Computed values

Crystal, Space group, Functional, Result
NaCl₃ (sodium trichloride), "Pm3̄n, No. 223", DFT (r2SCAN), mean Bader charge (Na) 0.91 e; mean Bader charge (Cl) -0.30 e
CrMnP, "Pnma, No. 62", DFT (r2SCAN), mean Bader charge (Cr) 0.90 e; mean Bader charge (Mn) 0.36 e; mean Bader charge (P) -1.26 e
KNaTeCl₆, "P312, No. 149", r²SCAN+rVV10, mean Bader charge (K) 0.88 e; mean Bader charge (Na) 0.88 e; mean Bader charge (Te) 1.87 e; mean Bader charge (Cl) -0.60 e
RbKAgI₃, "P2₁/m, No. 11", r²SCAN+rVV10, mean Bader charge (Rb) 0.83 e; mean Bader charge (K) 0.82 e; mean Bader charge (Ag) 0.30 e; mean Bader charge (I) -0.65 e
Zr₃Co₂Ru, "Cmmm, No. 65", DFT (r2SCAN), mean Bader charge (Zr) 1.41 e; mean Bader charge (Co) -1.24 e; mean Bader charge (Ru) -1.77 e
YbThGe₂O₇, "C2, No. 5", DFT (r2SCAN), mean Bader charge (Yb) 1.76 e; mean Bader charge (Th) 2.81 e; mean Bader charge (Ge) 2.47 e; mean Bader charge (O) -1.36 e
CsSrFeF₆, "Imma, No. 74", r²SCAN+U, mean Bader charge (Cs) 0.94 e; mean Bader charge (Sr) 1.73 e; mean Bader charge (Fe) 2.13 e; mean Bader charge (F) -0.80 e
Eu₃OsO₇, "Cmcm, No. 63", DFT (r2SCAN), mean Bader charge (Eu) 2.05 e; mean Bader charge (Os) 2.42 e; mean Bader charge (O) -1.22 e
UCoSn, "P6̄2m, No. 189", DFT (r2SCAN), mean Bader charge (U) 1.21 e; mean Bader charge (Co) -0.83 e; mean Bader charge (Sn) -0.38 e
C₁₈H₄F₁₀O₆, "Aea2, No. 41", r²SCAN+rVV10, mean Bader charge (C) 0.73 e; mean Bader charge (H) 0.12 e; mean Bader charge (O) -1.17 e; mean Bader charge (F) -0.66 e
CrNbSe4, P-6m2, r²SCAN+rVV10, mean Bader charge (Cr) 1.17 e; mean Bader charge (Nb) 1.51 e; mean Bader charge (Se) -0.67 e
K3CaNi2F9, P-3m1, r²SCAN+U, mean Bader charge (K) 0.90 e; mean Bader charge (Ca) 1.65 e; mean Bader charge (Ni) 1.49 e; mean Bader charge (F) -0.81 e
KNaCo2Cl6, C2/c, r²SCAN+U+rVV10, mean Bader charge (K) 0.86 e; mean Bader charge (Na) 0.89 e; mean Bader charge (Co) 1.23 e; mean Bader charge (Cl) -0.70 e
RbCrP2Se2S5, C2, r²SCAN+rVV10, mean Bader charge (Rb) 0.86 e; mean Bader charge (Cr) 1.37 e; mean Bader charge (P) 1.29 e; mean Bader charge (Se) -0.46 e; mean Bader charge (S) -0.78 e
PdAu3Bi4, Pmm2, DFT (r2SCAN), mean Bader charge (Pd) -0.41 e; mean Bader charge (Au) -0.58 e; mean Bader charge (Bi) 0.54 e
K₃In₂Bi₂, "Immm, No. 71", r²SCAN+rVV10, mean Bader charge (K) 0.75 e; mean Bader charge (In) -0.13 e; mean Bader charge (Bi) -1.00 e
Sr₂Au₄Ga₃Si, "P4̄m2, No. 115", DFT (r2SCAN), mean Bader charge (Sr) 1.44 e; mean Bader charge (Au) -1.06 e; mean Bader charge (Ga) 0.37 e; mean Bader charge (Si) 0.27 e
CaSi(PO₄)₂, "C2/m, No. 12", DFT (r2SCAN), mean Bader charge (Ca) 1.70 e; mean Bader charge (Si) 3.38 e; mean Bader charge (P) 3.90 e; mean Bader charge (O) -1.61 e
Fr₄O₅At, "I4, No. 79", r²SCAN+rVV10, mean Bader charge (Fr) 0.84 e; mean Bader charge (O) -1.22 e; mean Bader charge (At) 2.74 e
La2Au4SnBi, P-3m1, DFT (r2SCAN), mean Bader charge (La) 1.68 e; mean Bader charge (Au) -0.85 e; mean Bader charge (Sn) 0.11 e; mean Bader charge (Bi) -0.06 e
Ti₂PtN, "Cmcm, No. 63", DFT (r2SCAN), mean Bader charge (Ti) 1.58 e; mean Bader charge (Pt) -1.27 e; mean Bader charge (N) -1.89 e
Cs₃MnI₅, "I4/mcm, No. 140", r²SCAN+U+rVV10, mean Bader charge (Cs) 0.82 e; mean Bader charge (Mn) 1.15 e; mean Bader charge (I) -0.72 e
Tl₃La₂AcTe₆, "C2/m, No. 12", r²SCAN+rVV10, mean Bader charge (Tl) 0.49 e; mean Bader charge (La) 1.73 e; mean Bader charge (Ac) 1.89 e; mean Bader charge (Te) -1.14 e
Pt₂GaSe₃, "P3̄m1, No. 164", r²SCAN+rVV10, mean Bader charge (Pt) -0.11 e; mean Bader charge (Ga) 0.68 e; mean Bader charge (Se) -0.15 e
V₄Mn₃Ir, "Pmmm, No. 47", DFT (r2SCAN), mean Bader charge (V) 0.76 e; mean Bader charge (Mn) -0.42 e; mean Bader charge (Ir) -1.79 e
Cr₂TiS₄, "C2/m, No. 12", DFT (r2SCAN), mean Bader charge (Cr) 1.35 e; mean Bader charge (Ti) 1.60 e; mean Bader charge (S) -1.07 e
C₅H₆N₂, "P2₁2₁2₁, No. 19", r²SCAN+rVV10, mean Bader charge (C) 0.29 e; mean Bader charge (H) 0.20 e; mean Bader charge (N) -1.32 e
CuPtAsSe2, Cmc21, DFT (r2SCAN), mean Bader charge (Cu) 0.43 e; mean Bader charge (Pt) -0.09 e; mean Bader charge (As) 0.40 e; mean Bader charge (Se) -0.37 e
CaSbF₅, "C2/c, No. 15", DFT (r2SCAN), mean Bader charge (Ca) 1.71 e; mean Bader charge (Sb) 2.29 e; mean Bader charge (F) -0.80 e
TiTaSe₄, "P2/m, No. 10", r²SCAN+rVV10, mean Bader charge (Ti) 1.66 e; mean Bader charge (Ta) 1.81 e; mean Bader charge (Se) -0.87 e
Ta₂Ru₅B₂As, "P4/mbm, No. 127", DFT (r2SCAN), mean Bader charge (Ta) 1.43 e; mean Bader charge (Ru) -0.43 e; mean Bader charge (B) -0.29 e; mean Bader charge (As) -0.10 e
Tl₂AgScCl₆, "R3̄, No. 148", r²SCAN+rVV10, mean Bader charge (Tl) 0.79 e; mean Bader charge (Ag) 0.66 e; mean Bader charge (Sc) 2.00 e; mean Bader charge (Cl) -0.71 e